First-principles data

compound & system & theory & remark & result \\
\hline
amorphous SiOCN with 11% H (modelled as Si40O40N18C10H14) & reaction Si-N + CH3OH → Si-OCH3 + H-N of one molecule with one Si-N bond, at one 1.74 Å bond picked for a low transition state, with the attacked Si bonded to 1 O and 3 N, and the leaving N to 3 Si at angles of 110° and 115° to the bond, with the molecule beside it, before it reacts & r2SCAN+rVV10 & the glass is a bond-switching model & interatomic distance from the attacked Si center to the leaving-group N 1.74 Å; distance between the attacked Si and the O of the molecule 3.37 Å; distance between the attacking molecule's oxygen and the transferring hydrogen 0.97 Å; distance between the leaving N and the transferred H 2.53 Å \\
glassy Hf$_2$Si$_2$O$_5$N$_2$ & reaction Si-N + HBr → Si-Br + H-N of one molecule with one Si-N bond, at one 1.78 Å bond picked for a low product and as typical, with the attacked Si bonded to 3 O and 1 N, and the leaving N to 3 Si at angles of 116° and 120° to the bond, with the molecule beside it, before it reacts & r2SCAN+rVV10 & a learned potential made the glass; other bonds change too & interatomic distance from the attacked Si center to the leaving-group N 1.84 Å; distance between the attacked Si and the Br of the molecule 2.75 Å; distance between the attacking molecule's bromine and the transferring hydrogen 1.45 Å; distance between the leaving N and the transferred H 2.11 Å \\
glassy Si$_2$N$_2$O & reaction Si-N + CH3OH → Si-OCH3 + H-N of one molecule with one Si-N bond, at one 1.74 Å bond picked for a low product, with the attacked Si bonded to 1 O and 3 N, and the leaving N to 3 Si at angles of 115° and 121° to the bond, with the molecule beside it, before it reacts & r2SCAN+rVV10 & a learned potential made the glass; other bonds change too & interatomic distance from the attacked Si center to the leaving-group N 1.75 Å; distance between the attacked Si and the O of the molecule 4.91 Å; distance between the attacking molecule's oxygen and the transferring hydrogen 1.00 Å; distance between the leaving N and the transferred H 5.53 Å \\